Simulation summary

When intact adsorbed aniline on hydroxylated monoclinic HfO2 (001) facet with 7.6 μ-OH groups per nm² (coverage 0.95 per nm²) is calculated with r²SCAN on r²SCAN+rVV10 geometries, the vacuum level with the adsorbate relative to that of the adsorbate-free surface is -0.62 eV.